Calculations on Sr3Fe2SnO9 (P-3m1, no. 164) with DFT-LDA (remark: doubtful: it includes the strain energy of another functional's geometry) yield a formation energy of -2.40 eV/atom. With r²SCAN, we obtain for Ti2NbCo (P4/mmm, no. 123) a formation energy of -0.13 eV/atom. Calculations on ScGe3 (001) (Cmcm, no. 63) (5.7 Å film) with r2SCAN+SOC (remark: doubtful) yield a density of states within about 0.2 eV of the Fermi level of 0.583 states/eV per atom. With HSE03, we obtain for the (010) surface of Mg2Cd3S4Se (Imm2) (8.2 Å film) (remark: doubtful: it includes the strain energy of another functional's geometry) a surface energy of 0.44 J/m2. Calculations on Ti4Ru5Sn (110) (P4/mmm, no. 123) (4.3 Å film) with HISS (remark: doubtful: it includes the strain energy of another functional's geometry) yield a surface energy of 2.67 J/m2. With r²SCAN, we obtain for La substituting for Ca (9-fold site) in Ca5Cu2Cd (Fmmm) (1 in 20) a lattice constant a of 11.20 Å, a lattice constant b of 11.17 Å, a lattice constant c of 14.74 Å, a mean distance from the doped site to its 9 nearest neighbours of 3.413 Å and a change in volume per atom of 0.389 %. With r²SCAN, we obtain for a neutral Sb-on-S antisite in Pd3Sb2S2 (I213) (28-atom cell) a density of states within about 0.4 eV of the Fermi level of 0.332 states/eV per atom. With GGA-PBEsol, we obtain for LaRh2NiGa4 (R-3m) a formation energy of -0.64 eV/atom. Calculations on Cd2Hg2ZnS5 (Cm) with HSE12s yield a computed band gap of 1.56 eV. Calculations on Hf2InB2 (110) (Cmmm, no. 65) (9.1 Å film) with MS0 yield a work function of 3.61 eV. Calculations on Mg8Pt2Ni (110) (C2/m, no. 12) (4.3 Å film) with SOGGA (remark: doubtful: it includes the strain energy of another functional's geometry) yield a surface energy of 1.11 J/m2. With HSE03+SOC, we obtain for the (110) surface of CaMgLa2 (P4/mmm) (14.1 Å film) a work function of 2.87 eV. Calculations on a neutral Au-on-Al antisite in Pd4Au3Al (I4/mmm) (32-atom cell) with OFR2 yield a density of states within about 0.4 eV of the Fermi level of 0.550 states/eV per atom. With rMS-RPBEl, we obtain for scandium at the nickel position (Sc_Ni) in CaF2-type NiSi2 (1 in 8) a substitution energy of 2.62 eV. With HSEsol, we obtain for In3Al2P3Sb2 (R3m) a computed smallest direct gap of 0.231 eV. Calculations on phosphorus at the sulfur position (P_S) (site 5 of 6) in HgZn5S6 (P3m1, no. 156) (1 in 24) with BEEF-vdW (remark: doubtful: it includes the strain energy of another functional's geometry) yield a substitution energy of 2.26 eV.